Calculated properties

Crystal	Symmetry	System	Theory	Result
Ba₂Au(100)	I4/mcm, #140	15.7 Å thick film	PET-MAD-S 1.6 (machine-learned potential)	γ_surf 0.39 J/m2
Hf2Zr2C	C2/m	-	PBEsol	θD^el 317.1 K